Simulation summary

ordered Si0.5Ge2.5N4 (Pm) ((001) in-plane biaxial strain of +0.75%) was studied in PET-MAD-S 1.6+D3(BJ) (machine-learned potential), where its volume per atom equals 12.0 Å3/atom. Within GGA-PBEsol, MgZrTa2O8 (P2) is found to have a volume per atom of 11.6 Å3/atom.